Calculated properties

PBE run on ordered Zr0.5Ti0.5Ge0.5Si1.5 (C2), (100) surface, 4.4 Å film finished: density of states within about 0.2 eV of the Fermi level = 0.523 states/eV per atom